CoAu$_2$InSb (No. 156) by SevenNet-l3i5 (machine-learned potential) → lowest optical phonon at the zone centre (negative if imaginary) 31.31 cm⁻¹
Ta$_2$O$_5$ (No. 65) by PBE (remark: doubtful) → lowest optical phonon at the zone centre (negative if imaginary) -27.36 cm⁻¹
SiGe (Pmma), +1% biaxial strain in the (001) plane, other dimensions held by PET-OMat-S (machine-learned potential) → lowest optical phonon at the zone centre (negative if imaginary) 104.7 cm⁻¹
CsLiNb$_2$S$_6$ (No. 155) by MACE-MPA-0 (machine-learned potential) → lowest optical phonon at the zone centre (negative if imaginary) -153.1 cm⁻¹
TiW (No. 221), +2.4% uniaxial strain parallel to [111] by r²SCAN → lowest optical phonon at the zone centre (negative if imaginary) 239.5 cm⁻¹
TiHfSi$_4$ (No. 22) by MACE-MPA-0 (machine-learned potential) → lowest optical phonon at the zone centre (negative if imaginary) 137.5 cm⁻¹
GaAl2PAs2 (P3m1), at 4.5 GPa by PBEsol → lowest optical phonon at the zone centre (negative if imaginary) 55.49 cm⁻¹, mean electronic relative permittivity 9.851
Li$_2$GeMoSe$_6$ (No. 148) by PET-MAD-S 1.6 (machine-learned potential) → lowest optical phonon at the zone centre (negative if imaginary) -125.1 cm⁻¹
cubic perovskite SrTiO$_3$, +4.5% biaxial (001) strain at constant perpendicular cell length by PBEsol → lowest optical phonon at the zone centre (negative if imaginary) -279.2 cm⁻¹
Ti$_2$HfCN$_2$ (No. 139) by PET-OMat-S (machine-learned potential) → lowest optical phonon at the zone centre (negative if imaginary) 179.3 cm⁻¹
GeSSe, freestanding sheet, with the lattice vectors of SnSSe by PET-MAD-S 1.6 (machine-learned potential) → lowest optical phonon at the zone centre (negative if imaginary) 68.25 cm⁻¹
KRbFe4As4 (Cmmm) by SevenNet-l3i5 (machine-learned potential) → lowest optical phonon at the zone centre (negative if imaginary) 73.92 cm⁻¹
cooperite (PtS), under biaxial strain of -1.5% in the (100) plane by PBEsol → lowest optical phonon at the zone centre (negative if imaginary) 107.6 cm⁻¹
trigonal Cd₄SSeTe₂ (P3m1) by MACE-MPA-0 (machine-learned potential) → lowest optical phonon at the zone centre (negative if imaginary) 23.21 cm⁻¹
HfZrSiO$_6$ (No. 156) by PBE → lowest optical phonon at the zone centre (negative if imaginary) -313.2 cm⁻¹, mean electronic relative permittivity 5.528, long-wavelength refractive index (mean over directions) 2.351, birefringence (extraordinary less ordinary index) 0.036
stannite-type Cu$_2$HgGeS$_4$, under biaxial strain of +2.25% in the (001) plane by SevenNet-0+D3(BJ) (machine-learned potential) → lowest optical phonon at the zone centre (negative if imaginary) 41.50 cm⁻¹